Q: What does DFT-PBEsol give for Au substituting for Ag in Ag2HgSnS2Te2 [Fmm2] (1 in 8)?
A: The substitution energy is 0.28 eV.

Q: What does r²SCAN+D3(BJ) give for Al on the In site (site 1 of 4) in ordered InSe0.5S0.5 [P6_3mc, #186] (site fraction 1/24)?
A: The substitution energy is -0.40 eV.